First-principles data

[HISS] regular O atom (as a self-trapping site) near the interface of amorphous HfO2 on amorphous InGaZn4O7, 3.6 Å into the amorphous HfO2 from interface 2, at a site bonded to 3 Hf, Fermi level at the VBM of amorphous InGaZn4O7 (remark: one site in one model; not checked against measurements): formation energy for charge +1 with the neutral as-built site as zero = -1.51 eV, formation energy for charge 0 with the neutral as-built site as zero = 0.01 eV
[HISS] oxygen vacancy (V_O) close to the interface of arsenic-terminated GaAs(001) with Al2O3, 4.7 Å from the upper As-terminated (001) face of GaAs, interface 1, into amorphous Al2O3, 2 Al bonded (remark: one site in one model; shallow levels aren't counted): stable charge state for EF from EV to EC in GaAs = 0.00 e
[r2SCAN molecular dynamics] chlorinated HfO2(-111) (monoclinic) with 2.3 terminal Cl and 6.9 bridging Cl per square nanometre, one impact of a neutral 25 eV Ar atom, θi = 0°, aim point 0.1 Å off the centre of the largest gap between the top atoms, impact parameters 0.14 Å to O (0.6 Å below the top) and 1.89 Å to Hf (0.1 Å below the top), T = 0 K, at the instant of maximum force on the projectile (remark: one trajectory, not a mean): force on the incident particle = 20.7 eV/Å, rNN(projectile–O) = 1.74 angstrom, depth of the impinging particle referenced to the topmost atom of the host (positive downwards) = -0.83 angstrom
[r2SCAN+rVV10] bare (110)-oriented GaAs substrate, etch step CH2F2(g) → CH2F (on 1 As) + F (on 1 Ga) (CH2F2 breaking its C-F bond), 1.35 nm² surface cell (remark: not checked against measurements): barrier height ΔE‡ above the adsorbed pre-reaction complex = 0.84 eV, transition-state energy relative to the separated reactants = 0.46 eV, reverse activation energy = 1.43 eV, overall barrier height (largest energy of any state relative to any preceding state) = 0.84 eV